Calculated properties

CuPt-ordered InGaSb2 (R3m); DFT-LDA; lowest zone-centre optic mode frequency (negative when imaginary): 36.14 cm^-1
Sr2RuSnO6 (C2/m), [010]–[001] shear strain: +4.5%; DFT (PBEsol); calculated E_g: 0.00 eV
CuSbF4 (Cmmm), external pressure of 12 GPa; DFT (PBEsol) (remark: doubtful); unit-cell edge length b: 6.300 Å; minimum first-shell distance around Cu: 1.918 Å
PtNi2 (P-3m1); DFT (PBEsol); mean atomic volume: 12.3 Å³/atom